SRH generation in a device model with HSE06 levels and capture coefficients gives Sr in a 400 nm thick Ga19In17N36 layer doped to 1 × 10¹⁷ cm⁻³ a log₁₀ J_d of -14.3 A/cm².